DFT results

According to RPA@r2SCAN, CuZnS2 (space group P3m1) has an E_f of -0.6 eV atom⁻¹. According to r2SCAN+rVV10, TiZrSnS6 (space group R-3) (R-3 ordering, 100% unlike pairs) has an E_f of -1.3 eV atom⁻¹. According to PBEsol+D3, In5GaAs3Sb3 (space group Pmm2) (remark: doubtful: it includes the strain energy of another functional's geometry) has an E_f of -0.1 eV atom⁻¹. At the r2SCAN level, UCu2P2O10 (space group C2/m) shows an E_f of -2.2 eV atom⁻¹. At the rMS-RPBEl level, CuGa2Te4 (space group I-42m) (initialized in the I-42m phase) shows an E_f of -0.2 eV atom⁻¹. At the HSE06 level, Co3Ni2Si5 (space group P4/mmm) shows an E_f of -0.3 eV atom⁻¹. According to PET-OMat-S (machine-learned potential), TaReGe (space group P-62m) has an E_f of -0.1 eV atom⁻¹. According to rVV10, W3ZrS6Te2 (space group Imm2) has an E_f of -0.8 eV atom⁻¹. According to MACE-MPA-0 (machine-learned potential), Ba2PtNiSb2 (space group P-6m2) has an E_f of -0.8 eV atom⁻¹. At the N12 level, Hg2Zn5S4Se3 (space group R3m) (remark: doubtful: it includes the strain energy of another functional's geometry) shows an E_f of -0.5 eV atom⁻¹. At the rev-vdW-DF2 level, TiTe2 (space group P63/mmc) shows an E_f of -0.6 eV atom⁻¹. Experiment gives TiTe2 (P-3m1) a formation enthalpy of -50.9 kcal/mol. According to SCAN, MnPt6Zn (space group P4/mmm) (remark: doubtful: it includes the strain energy of another functional's geometry) has an E_f of -0.5 eV atom⁻¹. According to GAM, Ti2Ta3Si4 (space group P21/c) (remark: doubtful: it includes the strain energy of another functional's geometry) has an E_f of -0.9 eV atom⁻¹. At the PET-OMAD-S+D3(BJ) (machine-learned potential) level, ordered InI0.5Br0.5 (space group C2/m) shows an E_f of -0.6 eV atom⁻¹. At the PBEsol level, CeCo2Al3 (space group P6/mmm) shows an E_f of -0.4 eV atom⁻¹. At the r2SCAN level, TiHf3S6Se2 (space group R-3m) shows an E_f of -1.7 eV atom⁻¹. At the SevenNet-0 (machine-learned potential) level, MnCo2In3 (space group P4/mmm) shows an E_f of 0.2 eV atom⁻¹. At the SevenNet-0 (machine-learned potential) level, La5As3 (space group P63/mcm) (remark: doubtful: it relaxed to a cell whose proportions differ from the given one's by over 8%) shows an E_f of -1.1 eV atom⁻¹. At the PBEsol level, NaMoTl2F6 (space group Fm-3m) shows an E_f of -2.1 eV atom⁻¹. According to HSE06, NiNb2O6 (space group P-421m) has an E_f of -2.5 eV atom⁻¹. According to PBEsol, Fe5CoRh2 (space group P42/mmc) has an E_f of 0.0 eV atom⁻¹. According to optB88-vdW, Nb5W4Cr (space group P4/mmm) (remark: doubtful: it includes the strain energy of another functional's geometry) has an E_f of 0.0 eV atom⁻¹. According to WC, Zr3CoPd2Ge3 (space group Amm2) (remark: doubtful: it includes the strain energy of another functional's geometry) has an E_f of -0.9 eV atom⁻¹. At the PBEsol level, Cd7S5SeTe (space group R3m) shows an E_f of -0.5 eV atom⁻¹. At the r2SCAN level, Ca2Au2Cu3 (space group C2/m) shows an E_f of -0.4 eV atom⁻¹. According to PET-OMAD-S (machine-learned potential), SrCu2S2 (space group P-3m1) has an E_f of -1.0 eV atom⁻¹. According to PBEsol, YMo4Cu3O12 (space group Im-3) has an E_f of -1.7 eV atom⁻¹. According to WC, Pb2SnNb3O9 (space group Cmmm) (remark: doubtful: it includes the strain energy of another functional's geometry) has an E_f of -2.0 eV atom⁻¹. At the MS1 level, Sc2Ag (space group I4/mmm) shows an E_f of -0.2 eV atom⁻¹. At the r2SCAN level, Hf2Nb3WN6 (space group Amm2) shows an E_f of -1.3 eV atom⁻¹. At the AM05 level, CoNi4Ru2Ge4 (space group P3m1) (remark: doubtful: it includes the strain energy of another functional's geometry) shows an E_f of -0.2 eV atom⁻¹. At the AM05 level, Cs2HgPo2 (space group C2/m) (remark: doubtful: it includes the strain energy of another functional's geometry) shows an E_f of -0.7 eV atom⁻¹.